According to rev-vdW-DF2, the dissociation of adsorbed Ir(acac)3 into adsorbed Ir(acac)2 and adsorbed acac on Ir(211) (acac: acetylacetonate) (remark: this method puts whole depositions too far uphill) has a reaction energy (each species adsorbed separately) of -3.38 eV.
According to r²SCAN+rVV10//rev-vdW-DF2, the dissociation of adsorbed Mo(acac)3 into adsorbed Mo(acac)2 and adsorbed acac on Mo(110) (acac: acetylacetonate) (remark: this method puts whole depositions too far uphill) has a reaction energy (each species adsorbed separately) of -1.04 eV.
At the r²SCAN on r²SCAN+rVV10 geometries level, the reaction La-O + H2O → La-OH + H-O of one molecule with one La-O bond in glassy La2Si2O7 (3-bond average, typical sites) (remark: the same calculation in r2SCAN+rVV10 missed its lab check on reaction energies; a learned potential made the glass; the search is unsure in glasses with a metal; many such bonds gave no path; at some sites the attacked bond doesn't fully break) shows a reaction energy (from the free gas and the empty glass, negative if favourable) of 0.06 eV.
At the rev-vdW-DF2 level, scission of surface-bound CH2C(C)O into surface-bound CH2CO and a carbon adatom on Ru(10-15) (remark: not checked against measurements) shows a reaction energy (each species adsorbed separately) of 0.56 eV.
At the r²SCAN+rVV10 level, the reaction SiMe2(nBu)(NMe2) → C8H20NSi* + H* (by C-H scission, on the surface's metal atoms; SiMe2(nBu)(NMe2) = butyl(dimethylamino)dimethylsilane) on TiN(100) (clean surface) (1.16 nm² supercell) (remark: not checked against measurements) shows a reaction energy (from the separated reactants to the adsorbed products) of -1.37 eV.
According to r²SCAN+rVV10//rev-vdW-DF2, the reaction cyclo[C(CHCH3)CHCHCHCH]* → cyclo[C(CHCH3)CCHCHCH]* + H* on Ni/Si-terminated NiSi(111) (remark: not checked against measurements) has a reaction energy (each species adsorbed separately) of -0.40 eV.
At the optB88-vdW//rev-vdW-DF2 level, the reaction SiBrI2* → SiI2* + Br* on Si-terminated TiSi(210) (axes b < c < a) (remark: not checked against measurements; a bond is so stretched that an adsorbate may be little more than its pieces) shows a reaction energy (each species adsorbed separately) of -0.22 eV.
According to r²SCAN+rVV10, the reaction SiH3Cl → SiH3* + Cl* on Si(100)-p(2×2) (bare surface, buckled dimers) (1.18 nm² supercell) (remark: not checked against measurements) has a reaction energy (from the separated reactants to the adsorbed products) of -2.34 eV.